Simulation summary

optB88-vdW predicts that a (0001) slab of Pd$_3$Se$_2$ in R32, rhombohedral (13.0 Å film) (remark: doubtful: it includes the strain energy of another functional's geometry) has a surface energy of 1.1 J/m².